Mg5Sn3(CN2)2N6 in R-3m, No. 166 by DD-r2SCANH with spin-orbit coupling → DD-r²SCANH Eg(min. direct) − Eg(fundamental) 0.02 eV
wurtzite-derived cadmium germanium nitride by DD-r2SCANH with spin-orbit coupling → DD-r²SCANH Eg(min. direct) − Eg(fundamental) 0.00 eV
Au7InGa3Rh3O14 in R3, No. 146 by DD-r2SCANH with spin-orbit coupling → DD-r²SCANH Eg(min. direct) − Eg(fundamental) 0.46 eV
Ta2MoO8 in Cmm2, No. 35 by DD-r2SCANH with spin-orbit coupling → DD-r²SCANH Eg(min. direct) − Eg(fundamental) 0.05 eV
clinopyroxene zinc metasilicate by DD-r2SCANH with spin-orbit coupling → DD-r²SCANH Eg(min. direct) − Eg(fundamental) 0.15 eV
ScAlF6 in R-3, No. 148 by DD-r2SCANH → DD-r²SCANH Eg(min. direct) − Eg(fundamental) 0.00 eV
K2TlP7 in Cc, No. 9 by DD-r2SCANH with spin-orbit coupling → DD-r²SCANH Eg(min. direct) − Eg(fundamental) 0.00 eV
calcium pyrovanadate (Ca2V2O7) in P-1, No. 2 by DD-r2SCANH → DD-r²SCANH Eg(min. direct) − Eg(fundamental) 0.03 eV
CdBeSe2 in I-42d, No. 122 by DD-r2SCANH with spin-orbit coupling → DD-r²SCANH Eg(min. direct) − Eg(fundamental) 0.00 eV
monoclinic AlNbO4 in C2/m by DD-r2SCANH with spin-orbit coupling → DD-r²SCANH Eg(min. direct) − Eg(fundamental) 0.24 eV
Cs4GaAlBi4 in Pnma by DD-r2SCANH with spin-orbit coupling → DD-r²SCANH Eg(min. direct) − Eg(fundamental) 0.10 eV
CaCd2P2 in P-3m1, No. 164 by DD-r2SCANH with spin-orbit coupling → DD-r²SCANH Eg(min. direct) − Eg(fundamental) 0.00 eV
ordered WTe0.5Se0.5S in Pm, No. 6 by DD-r2SCANH with spin-orbit coupling → DD-r²SCANH Eg(min. direct) − Eg(fundamental) 0.27 eV
CdGa4As2Se4 in C222, No. 21 by DD-r2SCANH with spin-orbit coupling → DD-r²SCANH Eg(min. direct) − Eg(fundamental) 0.00 eV
HgIn4P4S in R3m by DD-r2SCANH with spin-orbit coupling → DD-r²SCANH Eg(min. direct) − Eg(fundamental) 0.00 eV
Rb2TiMo3O12 in C2, No. 5 by DD-r2SCANH with spin-orbit coupling → DD-r²SCANH Eg(min. direct) − Eg(fundamental) 0.02 eV